compound  symmetry  case  theory  calculated minimum vertical band gap [eV]
SnBiSbTe$_{4}$  No. 12  free-standing 2D crystal, N = 2 layers  HSE06@PBE  0.721